Calculated properties

Q: What does r²SCAN give for the Cd2HgS3 (11-20) surface in P3m1 (8.3 Å film)?
A: The electron affinity (EA) is 4.43 eV.

Task: estimate the r²SCAN result for Ti incorporated on the Mn sublattice in V6MnIn in Pm-3 (1 in 4).
Answer: substitution energy E_sub 0.16 eV

Q: What does PBEsol give for Sn substituting for Ga in MnCoGa2 in I4/mmm (1 in 16)?
A: The D(E) averaged from about 0.4 eV below to about 0.4 eV above EF is 0.682 states/eV per atom, the total spin magnetic moment of the cell is 0.001 μB and the largest local spin magnetic moment μ_spin is 2.630 μB.

Q: What does r²SCAN give for the Mo4AlS8 (001) surface in I-4m2 (4.8 Å film)?
A: The surface energy γ is 0.49 J/m².

Task: estimate the r²SCAN result for the CaMgIn (100) surface in P4/nmm (4.4 Å film).
Answer: avg. NN distance rNN 3.039 Å, slab thickness between the outermost nuclei 2.123 Å and min. internuclear distance 2.969 Å

Q: What does HSE06 give for Zn incorporated on the Al sublattice (4-fold site) in Sr2Pt4CuAl3 in P-4m2 (1 in 12)?
A: The substitution energy E_sub is 0.56 eV.

Q: What does PET-OMat-S (machine-learned potential) give for the neutral P vacancy (site 1 of 3) in In4P3Sb in P1 (32-atom cell, from the pure elements)?
A: The defect formation enthalpy ΔHf is 2.12 eV.

Task: estimate the HSE06 result for the Co5GeSi4 (101) surface in P4/m (9.7 Å film).
Answer: D(E) averaged from about 0.2 eV below to about 0.2 eV above EF 0.315 states/eV per atom

Q: What does PBEsol+DMFT give for TiNbFe4 in F-43m?
A: The largest screened d-shell local moment in the paramagnetic phase is 0.819 μB and the max. instantaneous d moment is 1.996 μB.

Q: What does PET-OMat-S (machine-learned potential) give for Ag substituting for Cu in Pt7Cu in Fm-3m (1 in 4)?
A: The substitution energy E_sub is 0.47 eV.

Q: What does SCAN give for In2Ga2S3Se in Cm?
A: The mh* (harmonic average over directions) is 0.406 mₑ.

Task: estimate the PBEsol result for the neutral Ge vacancy in Ta5BGe3 in P6_3/mcm (36-atom cell).
Answer: D(E) averaged from about 0.4 eV below to about 0.4 eV above EF 0.419 states/eV per atom

Task: estimate the r²SCAN result for Be incorporated on the Al sublattice (site 1 of 2) in D022 NbAl3 (16.7% Be).
Answer: D(E) averaged from about 0.4 eV below to about 0.4 eV above EF 0.298 states/eV per atom

Q: What does HSE06 give for a K substitutional in rhombohedral Bi (1 in 32)?
A: The substitution energy E_sub is 0.38 eV.

Q: What does r²SCAN give for the (11-20) surface of Na5HCl4 in R-3m (3.9 Å film)?
A: The ionization potential (IP) is 5.25 eV.

Task: estimate the GFN1-xTB (tight binding) result for Si3C in P-3m1.
Answer: D(E) averaged from about 0.4 eV below to about 0.4 eV above EF 0.193 states/eV per atom